| compound | space group | system | theory | remark | E_form [eV] |
|---|---|---|---|---|---|
| hexagonal Mo4Cr3 | P6/mmm | neutral V(Mo) (14-fold site), 28-atom cell, Cr-rich | DFT-LDA | doubtful: it includes the strain energy of another functional's geometry | 3.37 |
| trigonal Pt4S3Te5 | P3m1 | neutral V(S) (site 1 of 3), 36-atom cell, from the pure elements | PET-OMat-S (machine-learned potential) | doubtful: it includes the strain energy of another functional's geometry | 1.17 |
| MnFe5Co6 | Immm | neutral B interstitial, 24-atom cell, from the pure elements | DFT (PBEsol) | - | 1.27 |
| orthorhombic AgBiSBr2 | Cmcm | neutral V(Ag), 30-atom cell, from the pure elements | DFT (r2SCAN) | doubtful: it includes the strain energy of another functional's geometry | 0.66 |
| tetragonal Sc2PdAu | P4/mmm | neutral Au(Sc), 32-atom cell, from the pure elements | DFT (r2SCAN) | - | 0.47 |
| tetragonal CaAuCuGe2 | I-4m2 | neutral V(Au), 25-atom cell, from the pure elements | DFT (r2SCAN) | - | 0.89 |
| trigonal YbAl2Si2 | P-3m1 | neutral H(i), 30-atom cell, from the pure elements | DFT (PBEsol) | - | 0.28 |
| tetragonal La2ZrPd9 | P4/mmm | neutral La(i), 24-atom cell, from the pure elements | DFT (r2SCAN) | doubtful: two programs disagree under PBEsol | 4.78 |
| SrClBr | P4/nmm | neutral Cl vacancy, 24-atom cell, from the pure elements | PBEsol+D3(BJ) | doubtful: it includes the strain energy of another functional's geometry | 4.80 |
| cubic Y4Sb3Bi | Pm-3m | neutral Bi(i), 32-atom cell, from the pure elements | hybrid DFT (HSE06) | doubtful: it includes the strain energy of another functional's geometry | 4.32 |
| trigonal Mo2V2S7Te | P3m1 | neutral Vac(S) (site 6 of 7), 36-atom cell, from the pure elements | HSE06+D3(BJ) | doubtful: it includes the strain energy of another functional's geometry | 1.91 |
| trigonal Sr3Si5 | P31m | neutral H(i), 24-atom cell, from the pure elements | r²SCAN+SOC | doubtful: it includes the strain energy of another functional's geometry | 0.11 |
| rhombohedral Sc2TeSe | R-3m | neutral Se(i), 28-atom cell, from the pure elements | hybrid DFT (HSE06) | doubtful: it includes the strain energy of another functional's geometry | 1.87 |
| trigonal TlGeSbBr6 | P312 | neutral H(i), 27-atom cell, from the pure elements | MACE-MPA-0+D3(BJ) (machine-learned potential) | - | 2.24 |
| RhTeBr | - | neutral Te(Br) in a sheet, 36-atom cell, from the pure elements | DFT (r2SCAN) | doubtful: it includes the strain energy of another functional's geometry | 1.32 |
| orthorhombic In3GaTe4 | Cmmm | neutral Te(Ga), 32-atom cell, from the pure elements | MACE-MPA-0 (machine-learned potential) | - | 0.73 |
| monoclinic AgCuIn2Se2Te2 | C2 | neutral Se(i), 32-atom cell, from the pure elements | PET-MAD-S 1.6 (machine-learned potential) | - | 1.15 |
| InGa6As7 | R3m | neutral As vacancy (site 6 of 7), 42-atom cell, from the pure elements | r²SCAN+D3(BJ) | doubtful | 3.58 |
| Ti4AgCu3Al4 | Amm2 | neutral Al vacancy (next to 1 Ag, 2 Al, 3 Cu and 6 Ti), 36-atom cell, from the pure elements | DFT (PBEsol) | - | 2.52 |
| monoclinic ScCu9Al2 | C2/m | neutral Al(Cu) (7-fold site), 36-atom cell, from the pure elements | DFT (PBEsol) | - | -0.63 |
| hexagonal TaNiSi | P-62m | neutral V(Si) (next to 3 Ni and 6 Ta), 27-atom cell, from the pure elements | DFT (r2SCAN) | - | 2.95 |
| trigonal Ba2Ag | P31m | neutral V(Ba) (4-fold site), 27-atom cell, Ba-rich | DFT (r2SCAN) | doubtful: it includes the strain energy of another functional's geometry | 0.23 |
| Ag3BrI2 | Cm | neutral O interstitial, 30-atom cell, from the pure elements | mBEEF | doubtful: it includes the strain energy of another functional's geometry | 0.79 |
| Hf2TiMo3N6 | P1 | neutral Hf vacancy (site 2 of 2), 36-atom cell, from the pure elements | optPBE-vdW | doubtful: it includes the strain energy of another functional's geometry | 3.63 |